DFT results

WMoSi4 in Cmmm (+3% biaxial strain in the (100) plane) was studied in PET-OMAD-S (machine-learned potential), where its volume equals 14.0 Å³ per atom.
monoclinic CoNiGeSi in Pm (-1.6% uniaxial deformation along [100]) was studied in MACE-MPA-0 (machine-learned potential), where its volume equals 12.5 Å³ per atom.